DFT results

The (100) facet of Cd4 Mg1 S4 Te1 [I4̄m2] (4.3 Å thick film) was studied in PBE, where its CBM depth below vacuum equals 3.68 eV.
A (010) slab of Al1 Ga2 P3 (approx. thickness: 12 Å, orientation: {110} (parent cubic basis)) was studied in HSE06@PBE, where its CBM depth below vacuum equals 4.08 eV.